DFT results

1. Ta₂Se₃ [P2₁/m, #11]: r²SCAN+rVV10 current spin polarization P (majority minus minority) 0.00 %, root mean square Fermi velocity 3.01 10⁵ m/s, min. plasma freq. over all directions 1.44 eV, resistivity–mean free path product 36.0 10⁻¹⁶ Ω m², ρ × λ (best axis) 20.1 10⁻¹⁶ Ω m², resistivity–mean free path product along the least favorable axis 76.4 10⁻¹⁶ Ω m²
2. Sc₄HfN₅ [Immm, #71]: r2SCAN meta-GGA current spin polarization P (majority minus minority) 0.00 %, min. plasma freq. over all directions 4.02 eV, largest principal plasma frequency 4.72 eV, resistivity–mean free path product 20.7 10⁻¹⁶ Ω m², ρ × λ (best axis) 18.0 10⁻¹⁶ Ω m², resistivity–mean free path product along the least favorable axis 25.9 10⁻¹⁶ Ω m²
3. ScHf₃ [P6₃/mmc, #194]: r2SCAN meta-GGA current spin polarization P (majority minus minority) 0.00 %, min. plasma freq. over all directions 3.08 eV, largest principal plasma frequency 3.31 eV, resistivity–mean free path product 19.3 10⁻¹⁶ Ω m², ρ × λ (best axis) 16.5 10⁻¹⁶ Ω m², resistivity–mean free path product along the least favorable axis 21.1 10⁻¹⁶ Ω m²
4. Ni₃Bi₂Se₂ [C2/m, #12]: r²SCAN+rVV10 current spin polarization P (majority minus minority) 0.00 %, root mean square Fermi velocity 5.52 10⁵ m/s, min. plasma freq. over all directions 3.12 eV, resistivity–mean free path product 22.7 10⁻¹⁶ Ω m², ρ × λ (best axis) 18.2 10⁻¹⁶ Ω m², resistivity–mean free path product along the least favorable axis 30.6 10⁻¹⁶ Ω m²
5. Ca₃Hg [Pnma, #62]: r2SCAN meta-GGA current spin polarization P (majority minus minority) 82 %, min. plasma freq. over all directions 2.10 eV, largest principal plasma frequency 2.11 eV, resistivity–mean free path product 44.0 10⁻¹⁶ Ω m², ρ × λ (best axis) 40.9 10⁻¹⁶ Ω m², resistivity–mean free path product along the least favorable axis 46.2 10⁻¹⁶ Ω m²
6. Sc₄Ni₃Ga [Im-3m, #229]: r2SCAN meta-GGA current spin polarization P (majority minus minority) 0.00 %, min. plasma freq. over all directions 4.80 eV, largest principal plasma frequency 4.80 eV, resistivity–mean free path product 10.6 10⁻¹⁶ Ω m², ρ × λ (best axis) 10.6 10⁻¹⁶ Ω m², resistivity–mean free path product along the least favorable axis 10.6 10⁻¹⁶ Ω m²
7. MnAu [P4/mmm, #123]: r2SCAN meta-GGA current spin polarization P (majority minus minority) 0.00 %, min. plasma freq. over all directions 5.75 eV, largest principal plasma frequency 6.25 eV, resistivity–mean free path product 11.5 10⁻¹⁶ Ω m², ρ × λ (best axis) 10.3 10⁻¹⁶ Ω m², resistivity–mean free path product along the least favorable axis 12.2 10⁻¹⁶ Ω m²
8. CaCu₄In [F-43m, #216]: r2SCAN meta-GGA current spin polarization P (majority minus minority) 0.00 %, min. plasma freq. over all directions 5.19 eV, largest principal plasma frequency 5.19 eV, resistivity–mean free path product 11.8 10⁻¹⁶ Ω m², ρ × λ (best axis) 11.8 10⁻¹⁶ Ω m², resistivity–mean free path product along the least favorable axis 11.8 10⁻¹⁶ Ω m²
9. Pt₂Si₃ [P6₃/mmc, #194]: r2SCAN meta-GGA current spin polarization P (majority minus minority) 0.00 %, min. plasma freq. over all directions 4.81 eV, largest principal plasma frequency 6.52 eV, resistivity–mean free path product 13.5 10⁻¹⁶ Ω m², ρ × λ (best axis) 11.5 10⁻¹⁶ Ω m², resistivity–mean free path product along the least favorable axis 20.6 10⁻¹⁶ Ω m²
10. CsCd [P-1, #2]: r²SCAN+rVV10 current spin polarization P (majority minus minority) 0.00 %, root mean square Fermi velocity 3.19 10⁵ m/s, min. plasma freq. over all directions 1.29 eV, resistivity–mean free path product 55.1 10⁻¹⁶ Ω m², ρ × λ (best axis) 35.9 10⁻¹⁶ Ω m², resistivity–mean free path product along the least favorable axis 96.2 10⁻¹⁶ Ω m²
11. KRh₄Sb₁₂ [Im-3, #204]: r2SCAN meta-GGA current spin polarization P (majority minus minority) 0.00 %, min. plasma freq. over all directions 1.64 eV, largest principal plasma frequency 1.64 eV, resistivity–mean free path product 48.9 10⁻¹⁶ Ω m², ρ × λ (best axis) 48.9 10⁻¹⁶ Ω m², resistivity–mean free path product along the least favorable axis 48.9 10⁻¹⁶ Ω m²
12. Ti₃GeC₂ MAX phase: r2SCAN meta-GGA current spin polarization P (majority minus minority) 0.00 %, min. plasma freq. over all directions 4.03 eV, largest principal plasma frequency 4.37 eV, resistivity–mean free path product 15.6 10⁻¹⁶ Ω m², ρ × λ (best axis) 14.9 10⁻¹⁶ Ω m², resistivity–mean free path product along the least favorable axis 17.0 10⁻¹⁶ Ω m²